Simulation summary

LAK predicts that In3Al2P5 (I-4m2) has an average electron effective mass of 0.22 m0. r2SCAN+SOC gives an isolated sheet of Bi2SbAsSe3Te3 (strained +2% along both in-plane axes) an average electron effective mass of 0.17 m0. DFT-r2SCAN gives CuAlCl4 (P2/m) (+2.4% uniaxial strain along [100]) an average electron effective mass of 0.49 m0. DFT (LDA) gives monoclinic Ge4SSeTe2 (Pm, No. 6) (under +3.38% shear between [100] and [010]) (remark: doubtful: the gap is so narrow that the bands may be inverted) an average electron effective mass of 0.31 m0. DFT (LDA) gives monoclinic GaAl3P2As2 (Pm, No. 6) (+0.8% [001] uniaxial strain) an average electron effective mass of 0.17 m0. DFT-PBEsol gives an isolated sheet of MoO3 (strained -0.75% along both in-plane axes) (remark: doubtful) an average electron effective mass of 0.52 m0. DFT (LDA) gives monoclinic Tl3AsSe2S (Cm, No. 8) (+1.6% [001] uniaxial strain) (remark: doubtful: the gap is so narrow that the bands may be inverted) an average electron effective mass of 0.31 m0. DFT-PBE predicts that triclinic La4LuSc3O12 (P-1, No. 2) (under +3% shear between [010] and [100]) has an average electron effective mass of 1.39 m0. RPBE gives monoclinic Zr3GeSi2N8 (Pm, No. 6) an average electron effective mass of 0.46 m0. DFT (LDA) gives an isolated sheet of MoS2 an average electron effective mass of 0.45 m0. DFT-PBEsol predicts that monoclinic Al2Ga2P3As (Pm, No. 6) (-1.6% [100] uniaxial strain) has an average electron effective mass of 0.30 m0. DFT-PBE predicts that BaCdSn2O6 (R3) has an average electron effective mass of 0.21 m0. WC gives cubic Mg2ZrSnO6 (Fm-3m, No. 225) an average electron effective mass of 0.27 m0. DFT-PBE predicts that Cu2Cd3P10 (R3m) (-1% uniaxial strain along [1-100]) (remark: doubtful) has an average electron effective mass of 0.24 m0. PW91 predicts that monoclinic Ge2SSe (P2_1/m, No. 11) (-2.4% [100] uniaxial strain, lateral dimensions fixed) has an average electron effective mass of 0.23 m0. DFT-PBEsol gives orthorhombic BeCd2PbSe4 (Pmm2, No. 25) an average electron effective mass of 0.18 m0.